DFT results

| Compound | Space group | Case | Method | Remark | Result | lab value |
|---|---|---|---|---|---|---|
| PdRh$_2$Zr | P4/mmm | - | LAK | - | density of states N(E) averaged over approximately E$_F$ ± 0.2 eV 1.026 states/eV per atom; average Fermi velocity 3.520 10⁵ m/s | - |
| In3NAsSb | P3m1 | -0.5% uniaxial strain along [1-100] | PBEsol | - | density of states N(E) averaged over approximately E$_F$ ± 0.2 eV 0.191 states/eV per atom; ρ × λ (directional average) 62.05 10⁻¹⁶ Ω m²; E$_{strain}$ 0.051 meV/atom; uniaxial stress (+ tensile, − compressive) -0.168 GPa | - |
| Cu$_2$LaPd | R3m | - | AM05 | - | density of states N(E) averaged over approximately E$_F$ ± 0.2 eV 0.497 states/eV per atom; average Fermi velocity 4.194 10⁵ m/s | - |
| CuIn$_4$Ni | P4/mmm | external pressure of 3 GPa | PBEsol | - | density of states N(E) averaged over approximately E$_F$ ± 0.2 eV 0.338 states/eV per atom | - |
| CoMo$_2$Ti$_3$ | P4/mmm | - | r2SCAN | - | density of states N(E) averaged over approximately E$_F$ ± 0.2 eV 1.037 states/eV per atom; spin polarisation in the vicinity of the Fermi level 2.70 %; largest single-site spin moment (m$_{max}$) 1.235 μ_B | - |
| AgNb$_5$ | Cmmm | - | LDA | - | density of states N(E) averaged over approximately E$_F$ ± 0.2 eV 0.986 states/eV per atom | - |
| Ta$_2$V$_3$ | Fmmm | - | GAM | - | density of states N(E) averaged over approximately E$_F$ ± 0.2 eV 1.578 states/eV per atom | - |
| HfMnAu4 | P4/mmm | at 8 GPa | MS-B86bl | - | density of states N(E) averaged over approximately E$_F$ ± 0.2 eV 0.359 states/eV per atom; spin polarisation in the vicinity of the Fermi level 18.98 %; largest single-site spin moment (m$_{max}$) 4.064 μ_B | - |
| MgRh$_2$Ta | I4/mmm | - | PBEsol | - | density of states N(E) averaged over approximately E$_F$ ± 0.2 eV 0.366 states/eV per atom; average Fermi velocity 5.388 10⁵ m/s; G$_H$ 79.11 GPa; VRH Young's modulus 210.3 GPa; C$_{11}$ 279.9 GPa; C$_{12}$ 149.6 GPa | - |
| Ti$_3$W$_5$ | Im-3m | - | r2SCAN+SOC | - | density of states N(E) averaged over approximately E$_F$ ± 0.2 eV 1.282 states/eV per atom | - |
| Al$_4$Pt$_5$W | P4/mmm | - | LAK | - | density of states N(E) averaged over approximately E$_F$ ± 0.2 eV 0.486 states/eV per atom | - |
| L10 AuCu | - | uniaxial strain ε = +2% along [100] | r2SCAN+SOC | - | density of states N(E) averaged over approximately E$_F$ ± 0.2 eV 0.280 states/eV per atom; average Fermi velocity 9.816 10⁵ m/s; uniaxial stress (+ tensile, − compressive) 0.309 GPa | - |
| C$_2$Hf$_4$SeSn | P-6m2 | - | optB86b-vdW | - | density of states N(E) averaged over approximately E$_F$ ± 0.2 eV 0.325 states/eV per atom | - |
| AgRh$_2$Y$_3$ | P4/mmm | +0.75% isotropic strain within the (001) plane | PBEsol | doubtful | density of states N(E) averaged over approximately E$_F$ ± 0.2 eV 0.723 states/eV per atom; E$_{strain}$ 0.811 meV/atom | - |
| Ni$_7$Ru | Fm-3m | - | WC | - | density of states N(E) averaged over approximately E$_F$ ± 0.2 eV 1.726 states/eV per atom; spin polarisation in the vicinity of the Fermi level -49.16 %; largest single-site spin moment (m$_{max}$) 0.826 μ_B | - |
| CaAgSn3 | I4mm | on the lattice of BaAgSn3 | r2SCAN | - | density of states N(E) averaged over approximately E$_F$ ± 0.2 eV 0.319 states/eV per atom | - |
| Ag$_3$Al | R-3m | - | r2SCAN+SOC | doubtful | density of states N(E) averaged over approximately E$_F$ ± 0.2 eV 0.234 states/eV per atom; average Fermi velocity 10.42 10⁵ m/s | - |
| Al4AsBi3 | R3m | - | r2SCAN | - | density of states N(E) averaged over approximately E$_F$ ± 0.2 eV 0.023 states/eV per atom | - |
| ZrNbN2 | P4/mmm | +2.25% shear strain between [110] and [001] | revTPSS | - | density of states N(E) averaged over approximately E$_F$ ± 0.2 eV 0.447 states/eV per atom; average Fermi velocity 8.307 10⁵ m/s; E$_{strain}$ 1.726 meV/atom; stress in shear 2.239 GPa | - |
| Ir$_3$Mg | Imm2 | external pressure of 12 GPa | SCAN | - | density of states N(E) averaged over approximately E$_F$ ± 0.2 eV 0.380 states/eV per atom; average Fermi velocity 6.328 10⁵ m/s | - |
| Gd$_3$OSc | Pm-3m | external pressure of 3 GPa | PBEsol | not the ground state | density of states N(E) averaged over approximately E$_F$ ± 0.2 eV 0.937 states/eV per atom; spin polarisation in the vicinity of the Fermi level -27.06 %; largest single-site spin moment (m$_{max}$) 6.932 μ_B | - |
| germanium(II) telluride | Cmcm | - | SG4 | - | density of states N(E) averaged over approximately E$_F$ ± 0.2 eV 0.239 states/eV per atom; average Fermi velocity 4.776 10⁵ m/s | - |
| nickel digermanide | Fm-3m | - | rSCAN | - | density of states N(E) averaged over approximately E$_F$ ± 0.2 eV 0.345 states/eV per atom; average Fermi velocity 8.383 10⁵ m/s | - |
| fcc gold | - | - | OFR2 | - | density of states N(E) averaged over approximately E$_F$ ± 0.2 eV 0.281 states/eV per atom; average Fermi velocity 13.59 10⁵ m/s; free-carrier plasma energy averaged over all directions 8.978 eV; ρ × λ (directional average) 8.399 10⁻¹⁶ Ω m² | plasma energy 9 eV (Drude, interband term separate) |
| IrB | Immm | - | HSE06 | - | density of states N(E) averaged over approximately E$_F$ ± 0.2 eV 0.269 states/eV per atom; average Fermi velocity 6.546 10⁵ m/s | - |
| Au$_2$CuLa | I4/mmm | - | r2SCAN+SOC | - | density of states N(E) averaged over approximately E$_F$ ± 0.2 eV 0.403 states/eV per atom; average Fermi velocity 6.145 10⁵ m/s | - |
| CdHf$_4$Rh | P4/mmm | - | LDA | - | density of states N(E) averaged over approximately E$_F$ ± 0.2 eV 0.682 states/eV per atom | - |
| Fe$_2$Hf$_3$Ni | P4/mmm | uniaxial strain ε = +3% along [100] | PBEsol | - | density of states N(E) averaged over approximately E$_F$ ± 0.2 eV 0.891 states/eV per atom; uniaxial stress (+ tensile, − compressive) 5.708 GPa | - |
| Pd3SeS5 | P3m1 | - | SG4 | doubtful | density of states N(E) averaged over approximately E$_F$ ± 0.2 eV 0.371 states/eV per atom | - |
| Al$_6$HfTi | P-6m2 | - | LDA (VWN) | - | density of states N(E) averaged over approximately E$_F$ ± 0.2 eV 0.587 states/eV per atom | - |
| Cu$_2$Nb | Immm | - | WC | - | density of states N(E) averaged over approximately E$_F$ ± 0.2 eV 0.562 states/eV per atom; average Fermi velocity 3.948 10⁵ m/s | - |
| AlNb | Cmmm | - | MS1 | - | density of states N(E) averaged over approximately E$_F$ ± 0.2 eV 0.418 states/eV per atom; average Fermi velocity 5.729 10⁵ m/s | - |